* gas-phase conversion of WOCl2I2 to WOClI3 via protonolysis by HI with release of HCl: r²SCAN-D4//ωB97X-D3(BJ) (remark: the same calculation in ωB97M-V missed its lab check on activation energies) ΔH‡(298 K) relative to separated reactants on the singlet surface 42.3 kJ mol⁻¹
* gas-phase reaction As(iPr)3 → AsH(iPr)2 + propene: PBE0-D3(BJ) (remark: not checked against measurements) enthalpy of activation at 298 K (one step) 250.9 kJ mol⁻¹, one-step entropy change on activation at 298 K and 1 bar 12 J/(mol K)
* the gas-phase protolysis ZrCl2I2 + HI → ZrClI3 + HCl: r²SCAN-D4//ωB97X-D3(BJ) (remark: the same calculation in ωB97M-V missed its lab check on activation energies) ΔH‡(298 K) relative to separated reactants on the singlet surface 22.7 kJ mol⁻¹
* gas-phase addition of Si2H6 to VOCl3 to form V(SiH3O)(SiH3)Cl3: PW6B95-D3(BJ)//ωB97X-D3(BJ) (remark: not checked against measurements) ΔH‡(298 K) relative to separated reactants on the singlet surface 97.8 kJ mol⁻¹
* gas-phase ligand exchange Rh(Me-amd)(CO)2 + Zn(C2H5)2 → Rh(C2H5)(CO)2 + Zn(Me-amd)(C2H5), Me-amd: N,N'-dimethylacetamidinate: ωB97M-V//ωB97X-D3(BJ) (remark: not checked against measurements; the saddle lies below the separated products) ΔH‡(298 K) relative to separated reactants on the singlet surface -5.0 kJ mol⁻¹
* gas-phase reaction MoO2(acac)2 + SiH(NH2)3 → MoH(O)2(acac) + Si(NH2)3(OC(CH3)(CHC(O)(CH3))), second reactant: a molecular model of a hydride on nitride; surface modeled: silicon nitride; acac: acetylacetonate: PW6B95-D3(BJ)//ωB97X-D3(BJ) (ωB97X-V for some structures) (remark: not checked against measurements; part of the path wasn't followed, so the barrier may be higher) ΔH‡(298 K) relative to separated reactants on the singlet surface 100.3 kJ mol⁻¹
* gas-phase reaction Al(CH3CH(CH3)O)(CH3)2 + CH3SH → Al(CH3S)(CH3)2 + CH3CH(CH3)OH: PW6B95-D3(BJ)//ωB97X-D3(BJ) (remark: the same calculation in ωB97M-V missed its lab check on activation energies; the saddle lies below the separated products) ΔH‡(298 K) relative to separated reactants on the singlet surface -23.4 kJ mol⁻¹
* gas-phase ligand exchange SiH2Cl2 + Si(CH3)3[N(CH3)2] ⟶ SiHCl2N(CH3)2 + SiH(CH3)3: PBE0-D3(BJ)//ωB97X-D3(BJ) (remark: not checked against measurements; part of the path wasn't followed, so the barrier may be higher) ΔH‡(298 K) relative to separated reactants on the singlet surface 80.1 kJ mol⁻¹
* gas-phase addition WOF4 + SiCl(CH3)3 → W(Si(CH3)3(O))ClF4: PBE0-D3(BJ)//ωB97X-D3(BJ) (remark: not checked against measurements) ΔH‡(298 K) relative to separated reactants on the singlet surface 79.0 kJ mol⁻¹
* the gas-phase protolysis Rh(EtCp)(chd) + HCl → Rh(chd)Cl + EtCpH, EtCpH: 1-ethylcyclopentadiene, chd: 1,3-cyclohexadiene: ωB97M-V//ωB97X-D3(BJ) (remark: this method missed its lab check on activation energies; the saddle lies below the separated products) ΔH‡(298 K) relative to separated reactants on the singlet surface 85.6 kJ mol⁻¹
* the gas-phase oxidative addition RhCl(PF3) + HF → RhHClF(PF3): r²SCAN-D4//ωB97X-D3(BJ) (remark: the same calculation in ωB97M-V missed its lab check on activation energies) ΔH‡(298 K) relative to separated reactants on the singlet surface -19.6 kJ mol⁻¹
* gas-phase conversion of GeCl4 to GeCl3OOH via protonolysis by H2O2 with release of HCl: ωB97M-V//ωB97X-D3(BJ) (remark: this method missed its lab check on activation energies) ΔH‡(298 K) relative to separated reactants on the singlet surface 92.5 kJ mol⁻¹
* abstraction Zn(CH3)2(g) + NH2(g) → Zn(CH2)(CH3)(g) + NH3(g): PBE0-D3(BJ)//ωB97X-D3(BJ) (remark: the same calculation in ωB97M-V missed its lab check on activation energies) enthalpy of activation at 298 K (doublet pathway, from separated reactants) 15.7 kJ mol⁻¹
* gas-phase abstraction Co(Me-amd)2 + OH → Co(CH3NC(CH2)NCH3)(Me-amd) + H2O, Me-amd: N,N'-dimethylacetamidinate: ωB97M-V//ωB97X-D3(BJ) (remark: this method missed its lab check on activation energies) activation enthalpy at 298 K (from separated reactants, quintet path) -38.3 kJ/mol
* gas-phase abstraction Co(EtCp)2 + OH → Co(cyclo[C(CH2CH2)CHCHCHCH])(EtCp) + H2O: PW6B95-D3(BJ)//ωB97X-D3(BJ) (remark: the same calculation in ωB97M-V missed its lab check on activation energies) ΔH‡ (298 K, triplet path, vs. separated reactants) -12.4 kJ mol⁻¹
* the gas-phase protolysis SiF4 + (CH3)2NNH2 → SiF3NHN(CH3)2 + HF: PW6B95-D3(BJ)//ωB97X-D3(BJ) (remark: the same calculation in ωB97M-V missed its lab check on activation energies) ΔH‡(298 K) relative to separated reactants on the singlet surface 102.8 kJ mol⁻¹